Computed values

Formula & Symmetry & Functional & Result \\
\hline
rhombohedral Au$_4$SnP$_{10}$ & R3m & r2SCAN meta-GGA & Fermi-level DOS projected onto Au 5d orbitals (per eV per Au atom) 0.017; Fermi-level DOS projected onto Sn 5s orbitals (per eV per Sn atom) 0.031; Fermi-level DOS projected onto Sn 5p orbitals (per eV per Sn atom) 0.020; Fermi-level DOS projected onto P 3p orbitals (per eV per P atom) 0.021 \\
monoclinic Ca$_4$Zn$_3$Ga$_5$ & Pm & r2SCAN meta-GGA & Fermi-level DOS projected onto Ca 3d orbitals (per eV per Ca atom) 0.33; Fermi-level DOS projected onto Zn 3d orbitals (per eV per Zn atom) 0.012; Fermi-level DOS projected onto Ga 4s orbitals (per eV per Ga atom) 0.025; Fermi-level DOS projected onto Ga 4p orbitals (per eV per Ga atom) 0.42 \\
orthorhombic La$_2$Pd$_2$Cu & Immm & r2SCAN meta-GGA & Fermi-level DOS projected onto La 5d orbitals (per eV per La atom) 1.14; Fermi-level DOS projected onto La 4f orbitals (per eV per La atom) 0.097; Fermi-level DOS projected onto Pd 4d orbitals (per eV per Pd atom) 0.18; Fermi-level DOS projected onto Cu 3d orbitals (per eV per Cu atom) 0.11 \\
monoclinic Sc$_7$Mg$_5$ & Cm & r2SCAN meta-GGA & Fermi-level DOS projected onto Sc 3d orbitals (per eV per Sc atom) 0.91 \\
orthorhombic MnPt$_3$Cu & Cmcm & r2SCAN meta-GGA & Fermi-level DOS projected onto Mn 3d orbitals (per eV per Mn atom) 0.29; Fermi-level DOS projected onto Pt 5d orbitals (per eV per Pt atom) 0.47; Fermi-level DOS projected onto Cu 3d orbitals (per eV per Cu atom) 0.19 \\
triclinic Ni$_2$Pd$_5$Au$_2$ & P$\bar{1}$ & r2SCAN meta-GGA & Fermi-level DOS projected onto Ni 3d orbitals (per eV per Ni atom) 0.96; Fermi-level DOS projected onto Pd 4d orbitals (per eV per Pd atom) 0.51; Fermi-level DOS projected onto Au 5d orbitals (per eV per Au atom) 0.17 \\
tetragonal Sc$_2$Cu$_2$Sn & P4/mbm & r2SCAN meta-GGA & Fermi-level DOS projected onto Sc 3d orbitals (per eV per Sc atom) 0.61; Fermi-level DOS projected onto Cu 3d orbitals (per eV per Cu atom) 0.066; Fermi-level DOS projected onto Sn 5s orbitals (per eV per Sn atom) 0.016; Fermi-level DOS projected onto Sn 5p orbitals (per eV per Sn atom) 0.24 \\
CaMg6Ga & Amm2 & r2SCAN meta-GGA & Fermi-level DOS projected onto Ca 3d orbitals (per eV per Ca atom) 0.62; Fermi-level DOS projected onto Ga 4s orbitals (per eV per Ga atom) 0.055; Fermi-level DOS projected onto Ga 4p orbitals (per eV per Ga atom) 0.60 \\
monoclinic Cu$_3$Nb(PO$_4$)$_4$ & Pm & r2SCAN meta-GGA & Fermi-level DOS projected onto Cu 3d orbitals (per eV per Cu atom) 0.24; Fermi-level DOS projected onto Nb 4d orbitals (per eV per Nb atom) 0.015; Fermi-level DOS projected onto P 3p orbitals (per eV per P atom) 0.007; Fermi-level DOS projected onto O 2p orbitals (per eV per O atom) 0.076 \\
tetragonal Ba$_2$Pt$_3$CuGe$_4$ & P$\bar{4}$m2 & r2SCAN meta-GGA & Fermi-level DOS projected onto Ba 5d orbitals (per eV per Ba atom) 0.52; Fermi-level DOS projected onto Pt 5d orbitals (per eV per Pt atom) 0.31; Fermi-level DOS projected onto Cu 3d orbitals (per eV per Cu atom) 0.18; Fermi-level DOS projected onto Ge 4s orbitals (per eV per Ge atom) 0.048; Fermi-level DOS projected onto Ge 4p orbitals (per eV per Ge atom) 0.58 \\
Ca2PdGa5 & Cmcm & r2SCAN meta-GGA & Fermi-level DOS projected onto Ca 3d orbitals (per eV per Ca atom) 0.23; Fermi-level DOS projected onto Pd 4d orbitals (per eV per Pd atom) 0.099; Fermi-level DOS projected onto Ga 4s orbitals (per eV per Ga atom) 0.033; Fermi-level DOS projected onto Ga 4p orbitals (per eV per Ga atom) 0.23 \\
orthorhombic V$_4$W$_3$Ru & Pmmm & r2SCAN meta-GGA & Fermi-level DOS projected onto V 3d orbitals (per eV per V atom) 0.40; Fermi-level DOS projected onto W 5d orbitals (per eV per W atom) 0.30; Fermi-level DOS projected onto Ru 4d orbitals (per eV per Ru atom) 0.25 \\
tetragonal Cu$_3$Ag & P4/nmm & r2SCAN meta-GGA & Fermi-level DOS projected onto Cu 3d orbitals (per eV per Cu atom) 0.099; Fermi-level DOS projected onto Ag 4d orbitals (per eV per Ag atom) 0.043 \\
tetragonal Y$_2$MgHf & P4/mmm & r2SCAN meta-GGA & Fermi-level DOS projected onto Y 4d orbitals (per eV per Y atom) 0.57; Fermi-level DOS projected onto Hf 5d orbitals (per eV per Hf atom) 0.42 \\
orthorhombic Sr$_2$CuTiSe$_5$ & Cmc2$_1$ & r2SCAN meta-GGA & Fermi-level DOS projected onto Sr 4d orbitals (per eV per Sr atom) 0.059; Fermi-level DOS projected onto Cu 3d orbitals (per eV per Cu atom) 0.71; Fermi-level DOS projected onto Ti 3d orbitals (per eV per Ti atom) 0.36; Fermi-level DOS projected onto Se 4p orbitals (per eV per Se atom) 0.55 \\
rhombohedral SrMg$_2$Ag$_4$Zn & R$\bar{3}$m & r2SCAN meta-GGA & Fermi-level DOS projected onto Sr 4d orbitals (per eV per Sr atom) 0.70; Fermi-level DOS projected onto Ag 4d orbitals (per eV per Ag atom) 0.027; Fermi-level DOS projected onto Zn 3d orbitals (per eV per Zn atom) 0.004 \\
trigonal CaLaPt$_2$As$_2$ & P$\bar{3}$m1 & r2SCAN meta-GGA & Fermi-level DOS projected onto Ca 3d orbitals (per eV per Ca atom) 0.10; Fermi-level DOS projected onto La 5d orbitals (per eV per La atom) 0.16; Fermi-level DOS projected onto La 4f orbitals (per eV per La atom) 0.043; Fermi-level DOS projected onto Pt 5d orbitals (per eV per Pt atom) 0.20; Fermi-level DOS projected onto As 4s orbitals (per eV per As atom) 0.018; Fermi-level DOS projected onto As 4p orbitals (per eV per As atom) 0.23 \\
tetragonal Sr$_2$Ni$_3$PdGe$_4$ & P$\bar{4}$m2 & r2SCAN meta-GGA & Fermi-level DOS projected onto Sr 4d orbitals (per eV per Sr atom) 0.42; Fermi-level DOS projected onto Ni 3d orbitals (per eV per Ni atom) 0.60; Fermi-level DOS projected onto Pd 4d orbitals (per eV per Pd atom) 0.33; Fermi-level DOS projected onto Ge 4s orbitals (per eV per Ge atom) 0.037; Fermi-level DOS projected onto Ge 4p orbitals (per eV per Ge atom) 0.46 \\
hexagonal Sc$_3$IrGa$_3$Ge$_2$ & P$\bar{6}$2m & r2SCAN meta-GGA & Fermi-level DOS projected onto Sc 3d orbitals (per eV per Sc atom) 0.48; Fermi-level DOS projected onto Ir 5d orbitals (per eV per Ir atom) 0.15; Fermi-level DOS projected onto Ga 4s orbitals (per eV per Ga atom) 0.011; Fermi-level DOS projected onto Ga 4p orbitals (per eV per Ga atom) 0.11; Fermi-level DOS projected onto Ge 4s orbitals (per eV per Ge atom) 0.010; Fermi-level DOS projected onto Ge 4p orbitals (per eV per Ge atom) 0.059 \\
cubic ScPtAs & F$\bar{4}$3m & r2SCAN meta-GGA & Fermi-level DOS projected onto Sc 3d orbitals (per eV per Sc atom) 0.007; Fermi-level DOS projected onto Pt 5d orbitals (per eV per Pt atom) 0.00; Fermi-level DOS projected onto As 4s orbitals (per eV per As atom) 0.00; Fermi-level DOS projected onto As 4p orbitals (per eV per As atom) 0.002 \\
C14 Laves phase KAu$_2$ & - & r2SCAN meta-GGA & Fermi-level DOS projected onto Au 5d orbitals (per eV per Au atom) 0.056 \\
monoclinic Au$_2$Bi$_3$ & C2/c & r²SCAN+rVV10 & Fermi-level DOS projected onto Au 5d orbitals (per eV per Au atom) 0.098; Fermi-level DOS projected onto Bi 6s orbitals (per eV per Bi atom) 0.029; Fermi-level DOS projected onto Bi 6p orbitals (per eV per Bi atom) 0.55 \\
Ti4Ni2Ga5 & P2/m & r2SCAN meta-GGA & Fermi-level DOS projected onto Ti 3d orbitals (per eV per Ti atom) 0.67; Fermi-level DOS projected onto Ni 3d orbitals (per eV per Ni atom) 0.41; Fermi-level DOS projected onto Ga 4s orbitals (per eV per Ga atom) 0.022; Fermi-level DOS projected onto Ga 4p orbitals (per eV per Ga atom) 0.16 \\
YPt2Ga2 & P4/nmm & r2SCAN meta-GGA & Fermi-level DOS projected onto Y 4d orbitals (per eV per Y atom) 0.75; Fermi-level DOS projected onto Pt 5d orbitals (per eV per Pt atom) 0.24; Fermi-level DOS projected onto Ga 4s orbitals (per eV per Ga atom) 0.032; Fermi-level DOS projected onto Ga 4p orbitals (per eV per Ga atom) 0.48 \\